First-principles data

Formula	Symmetry	Case	observed	Method	Result
lead bismuth aluminum telluride (PbBiAlTe4)	P-3m1	-	-	r2SCAN+rVV10	calculated E_gap 0.0 eV
strontium magnesium hydride (SrMgH4)	Cmc21	-	-	r2SCAN+rVV10	mh* along the heaviest direction 0.94 m₀; vertical energy spacing from the valence band edge to the next band below 1.34 eV; minimum CB to CB+1 separation ΔE_min around the CBM 0.55 eV; minimum splitting between the top two valence bands near the VBM 1.06 eV
KInGe2O6	C2/c	-	-	DFT (r2SCAN)	mean atomic volume 13 Å³/atom
potassium zinc aluminum germanide (KZnAl3Ge)	Cmcm	wavelength: 633, thickness: 10	-	PBE, from the optical spectrum	ωp,intra 4.55 eV
potassium chloride (KCl3)	Pnma	-	-	r2SCAN+rVV10	crystal density 2.29 g/cm3; energy relative to the most stable decomposition products -34 meV/atom; crystal binding energy relative to isolated atoms 2.50 eV per atom
platinum indium hydride (Pt3InH)	Pm-3m	-	-	DFT (r2SCAN)	net spin moment 0.0 μB per atom
MoTcRh2 intermetallic	P-6m2	-	-	DFT (r2SCAN)	net spin moment 0.0 μB per atom
Li5Al6H2F2	R-3m	-	-	r2SCAN+rVV10	current spin polarization P (majority minus minority) 0.0 %; r.m.s. velocity on the Fermi surface 9.83 10⁵ m/s; ρ0λ 17.0 10⁻¹⁶ Ω m²; resistivity–mean free path product along the most favorable axis 11.3 10⁻¹⁶ Ω m²; ħω_p (largest principal component) 6.94 eV; difference between the maximum and minimum plasma frequencies 6.82 eV
YbZnSn intermetallic	P63mc	element: Zn	-	r2SCAN, harmonic	lowest zone-centre optical mode frequency calculated with r2SCAN (negative if imaginary) 82 cm-1; r2SCAN maximum zone-center phonon frequency without the nonanalytic correction 178 cm-1; r2SCAN frequency of the softest cell-doubling mode (imaginary shown as negative) 52 cm-1; r2SCAN imaginary soft-mode frequency (most negative value, 0 if none) 0 cm-1; highest phonon frequency calculated with r2SCAN 183 cm-1; average phonon frequency (r2SCAN) 110 cm-1
Cu2HgSiSe4	I-42m	-	-	DFT (r2SCAN)	electron effective mass for density of states calculations 0.06 m₀; smallest principal value of the conduction-band effective mass tensor 0.07 m₀; electron effective mass in the heaviest direction 0.08 m₀; energy separation to the next conduction band at the CBM 1.84 eV; hole DOS mass 1.62 m₀; mh* along the lightest direction 0.75 m₀
radium lutetium tantalum oxide (Ra2LuTaO6)	Fm-3m	-	-	a calculation of effective masses (r2SCAN on HSE06's structure, without spin-orbit coupling)	mh* along the lightest direction 2.15 m₀; mh* along the heaviest direction 2.15 m₀; vertical energy spacing from the valence band edge to the next band below 0.01 eV; minimum CB to CB+1 separation ΔE_min around the CBM 0.00 eV; minimum splitting between the top two valence bands near the VBM 0.00 eV
CsGeI3	R3m	-	-	an independent-particle absorption spectrum (r2SCAN+rVV10, shifted to HSE06's gap)	maximum theoretical power conversion efficiency (PCE) of a solar absorber layer 100 nm thick 20.1 %; birefringence at a wavelength of 589 nm 0.087; refractive index at a wavelength of 589 nm 3.18; calculated absorption onset relative to the band gap 0.11 eV
Sm2ONBr	P3m1	temperature: 300	-	DFT (r2SCAN)	maximum directional lattice thermal conductivity at 300 K from the Boltzmann transport equation with r2SCAN 11.35 W/(m·K); direction-averaged phonon thermal conductivity of the isotopically pure crystal at 300 K from the Boltzmann transport equation with r2SCAN 8.82 W/(m·K); four-phonon contribution to the total scattering rate of heat-carrying phonons at 300 K (BTE, r2SCAN) 13 %; phonon mean free path at 50% cumulative lattice thermal conductivity at 300 K (BTE, r2SCAN) 33.9 nm
Zn3AlAsTe3	R3m	-	-	r2SCAN+rVV10	low-frequency dielectric constant 11
lutetium gold oxide (LuAuO2)	R-3m	-	-	r2SCAN, of the electrons alone, at long wavelengths	refractive index (RI) 2.334; birefringence 0.152
Li2Ge2VB3O12	I-4	-	-	DFT (r2SCAN)	net spin moment 0.0 μB per atom
indium aluminum bismuth arsenide (In2Al2BiAs3)	P3m1	-	-	optB86b-vdW	net spin moment 0.0 μB per atom
calcium nickel copper silicide (CaNiCuSi2)	I-4m2	-	-	DFT (r2SCAN)	crystal density 4.67 g/cm3; energy relative to the most stable decomposition products 19 meV/atom; crystal binding energy relative to isolated atoms 4.52 eV per atom; density of states at the Fermi level 0.48 per eV per atom
BaCaPCl	R3m	-	-	evGW0	calculated E_gap 2.8 eV
LiBaH3	Pm-3m	-	-	r2SCAN+rVV10	E_form -0.7 eV per atom
thorium tin nitride (Th3SnN)	Pm-3m	-	-	DFT (r2SCAN)	net spin moment 0.0 μB per atom
lithium iron antimonide (Li4FeSb2)	Cm	-	-	DFT (r2SCAN)	mean atomic volume 19 Å³/atom
KIO3	P1	-	KIO3 (triclinic, P1): refractive index 1.7 (single crystal, at 500 nm, least principal value)	r2SCAN, of the electrons alone, at long wavelengths	refractive index (RI) 1.787; birefringence 0.047
Cd3O2Cl2	P21/c	start: r²SCAN	-	GW (G0W0@r2SCAN)	calculated E_gap 3.0 eV
C2H	P-3m1	-	-	DFT (r2SCAN)	crystal density 2.14 g/cm3; energy relative to the most stable decomposition products 72 meV/atom; crystal binding energy relative to isolated atoms 5.89 eV per atom
Ga2Al3SiSb4	C2	-	-	PBEsol, Reuss's bound at 300 K	PBEsol Reuss bulk modulus KR at 300 K 53.7 GPa
cesium silver bromide (CsAgBr2)	P4/nmm	-	-	r2SCAN+rVV10	crystal density 4.80 g/cm3; energy relative to the most stable decomposition products -3 meV/atom; crystal binding energy relative to isolated atoms 2.98 eV per atom
Zn(BrO3)2	P3	-	-	r2SCAN+rVV10	crystal density 4.34 g/cm3; energy relative to the most stable decomposition products 183 meV/atom; crystal binding energy relative to isolated atoms 2.64 eV per atom
Li3AuTe2	Ibam	-	-	r2SCAN+rVV10	mean atomic volume 24 Å³/atom
KIr2Si2	I4/mmm	-	-	DFT (r2SCAN)	E_form -0.6 eV per atom
NaTlTeO3	P31	-	-	DD-r2SCANH with spin-orbit coupling	DD-r2SCANH minimum direct gap minus fundamental gap 0.32 eV
NaAsS2	P21/c	-	-	r2SCAN+rVV10	low-frequency dielectric constant 9